HISS predicts that the N_O substitutional defect near the amorphous SiO2–amorphous InGaZnO4 interface, model 2 (at a depth of 1.5 Å in amorphous InGaZnO4 from interface 1) (remark: one site in one model; a metastable level in HSE06; the defect moves or rebonds away from this site; includes a wider rearrangement of the stack; an unsure charge correction; the same calculation in HSE06 missed its lab check) has an E(+5/+4) − E_V, with E_V of amorphous InGaZnO4 of 2.50 eV.